r2SCAN on HSE06 geometries predicts that Ga on Si's site next to P on Si's site in alpha-quartz SiO2 (P3221) (charge +1, spin 1/2, about C1 symmetry, nucleus: Si with 4 O at 1.60 to 1.64 Å, 3.87 Å from the atom with the most spin) (remark: HSE06, which gave the structure, may spread the hole too far; the isotropic part lacks core polarization) has an isotropic ²⁹Si hyperfine coupling a of 6.20 MHz and an axial ²⁹Si hyperfine coupling b (A∥ = a + 2b) of -0.47 MHz. PBEsol predicts that the band of the bend of OH bonded to three La (the highest in wavenumber of 3 such; one mode per cell) at the reacting site before the step O-HfCl3* + H2O → O-HfCl2(OH)* + HCl (earlier: HfCl4 binds at O-H and loses Cl as HCl) on hydroxylated hexagonal La2O3(0001) surface with 10.0 OH/nm² (simulation cell of 1.2 nm²) (remark: not checked against measurements; one of several forms of this termination; rough, from few k-points) has an infrared intensity (per cell, summed over both in-plane directions) of 200 km/mol. BEEF-vdW on rescaled rev-vdW-DF2 geometries predicts that subsurface interstitial O under the Mo/Si-terminated tetragonal MoSi2(110) surface (the most weakly bound atom of an adsorbed layer of 5.6 O atoms/nm² (3 per cell), with the others left on the surface, most stable site up to 2.15 Å deep) (remark: the same calculation in rev-vdW-DF2 missed its lab check on pure metals; metastable, as a structure with another adatom moved lies lower) has an energy relative to O on the surface of 1.77 eV. optB88-vdW//rev-vdW-DF2 gives the reaction BH2N(C(CH3)(NCH3))(CH3)* → Me-amd* + BH2* on Ru(10-15) (Me-amd: N,N'-dimethylacetamidinate) (remark: the same calculation in rev-vdW-DF2 missed its lab check; a lower, chelated state may have been missed) an activation barrier from the adsorbed reactant of 0.77 eV. HSE06 predicts that (V_O + F) near the interface of amorphous SiO2 with overlying orthorhombic HfO2(100) (0.7 Å from interface 1, on the orthorhombic HfO2 side) (remark: one site in one model; this method missed its lab check) has an isotropic Hf-177 hyperfine coupling of the atom with the most spin (charge state 0) of -17.9 MHz. r2SCAN+rVV10 gives the etch step (*Br)(*OH)GaBr2 → the surface without it + GaBr3(g) (GaBr3 leaving; once the site has reacted with 3 HBr) on bare a-InGaZnO4 (1.16 nm² slab cell, reaction at the Ga with starting bonds of 1.93 Å to O and 2.28, 2.28 and 2.39 Å to Br, of which the 1.93 Å one is cleaved) (remark: it's only for a move to another site; one patch of a glass that a learned potential made; the saddle may be that of another motion) a zero-point correction to the activation barrier of -0.04 eV. r2SCAN+rVV10 predicts that polar orthorhombic (Pca21) ZrO2 with Ga on 12.5% of the cation sites and compensating vacancies on 3.12% of the O sites (clamped to the polar phase's (111) plane at +2% biaxial strain, in its own lowest orientation, one quasi-random Zr28Ga4O62 cell) (remark: not checked against measurements; the best-oriented polar phase is strongly distorted) has a shortest edge of the pseudocubic cell of 5.063 Å, a middle edge of the pseudocubic cell of 5.128 Å and a longest edge of the pseudocubic cell of 5.294 Å. LAK on r2SCAN geometries predicts that an O atom (of a hydroxyl; neighbours Zn at 1.96 Å (which has 3 O), Zn at 2.13 Å (4 O), Zn at 2.25 Å (4 O); H at 0.984 Å; 0.98 Å from the defect) at an O vacancy holding two H (charge +2; as one H on metal and a hydroxyl; the missing O was bonded to 1 Ga and 2 Zn; nearest metals Ga at 1.7 Å, Zn at 2.1 Å, Zn at 2.1 Å, Zn at 2.9 Å and Zn at 3.8 Å) in amorphous Ga-Zn-O with Ga:Zn = 1:1 (remark: such values missed their lab check; a learned potential made the glass) has a quadrupole coupling C_Q of ¹⁷O of -4.92 MHz and a field-gradient asymmetry η of 0.45. PBEsol predicts that an α-In2Se3-type monolayer of AlGaS2Se (S-Al-Se-Ga-S from the bottom) (the polar form is the one with its fourfold metal below, in a form with sixfold metals and the middle anion centred (AbCaB), on its own relaxed lattice) (remark: not checked against measurements) has an energy relative to the polar form of -154.48 meV per 5-atom cell. BEEF-vdW + harmonic transition-state theory on rescaled rev-vdW-DF2 geometries and vibrations predicts that inward diffusive transport of boron at the stepped (211)-oriented Rh surface (1.4 × 10¹⁴ B atoms/cm², migration from the most favorable site no deeper than 2.15 Å to the most favorable one 2.15–4.3 Å deep) (remark: not checked against measurements) has a log10 of the rate constant in s⁻¹ (200 °C) of -9.2, a log10 of the rate constant in s⁻¹ (300 °C) of -5.3 and a log10 of the rate constant in s⁻¹ (400 °C) of -2.6. binary-encounter-Bethe (BEB) theory on G0W0 levels//ωB97X-D3(BJ) predicts that gaseous W(iPr)Cl5 (name: pentachloro(isopropyl)tungsten) (remark: not checked against measurements) has a total electron-impact ionization cross section at 70 eV of 31.5 Å², a total electron-impact ionization cross section at 100 eV of 30.2 Å², a total electron-impact ionization cross section at 200 eV of 23.3 Å², a total electron-impact ionization cross section at 500 eV of 13.4 Å² and a total electron-impact ionization cross section at 1000 eV of 8.05 Å². r2SCAN gives In on Ga's site at the Ga core of the 90° Shockley partial in GaP (F-43m) (Burgers vector 1/6⟨112⟩, line along ⟨110⟩, glide plane (111), core structure: glide set, with the double-period reconstruction, one defect per 15.4 Å of line) (remark: this method missed its lab check in Si) a binding energy to the dislocation (positive if they attract, Fermi level 0.45 eV above the valence band) of 0.34 eV and a binding energy to the dislocation (positive if they attract, Fermi level 1.27 eV above the valence band) of 0.32 eV.